crystal	symmetry	case	method	offset ΔQ of the potential energy curve minima for charge states +2 and +1 [amu^½ Å]	maximum displacement of any atom between the q = +2 and q = +1 geometries [angstrom]
monoclinic HfO2	P21/c, #14	Mo interstitial (Mo(i)), total magnetic moment 2 μB for q = +2 and 1 μB for q = +1, metastable configuration at q = +1	DD-r2SCAN	2.28	0.10